Calculated properties

1. c-BN, manganese-for-boron substitution, charge 0, spin 2, about D2d symmetry, nucleus: B with 4 N at 1.56 Å, 3.62 Å from the atom with the most spin, mean of 6 alike: PBEsol on HSE06 geometries (remark: the ground state is unsure) isotropic component of the boron-11 hyperfine interaction 0.03 MHz, ¹¹B anisotropic hyperfine constant b (A∥ = a + 2b) 0.53 MHz, ¹¹B quadrupolar coupling constant C$_Q$ -0.05 MHz, spin density integrated over the atom's Voronoi cell 0.001 electrons